First-principles data

- pristine Cu(111), ordered monolayer of the phosphonic acid C10H6F17O3P (R-PO(OH)2 → RPO3* + H2, R = 1H,1H,2H,2H-perfluorodecyl), 3.64 molecules per nm², 2 per cell: optB88-vdW on rev-vdW-DF2 geometries (remark: this kind of calculation missed its lab check; such changes were mostly too negative; noisy by about 0.05 eV) ΔWF upon coating 1.32 eV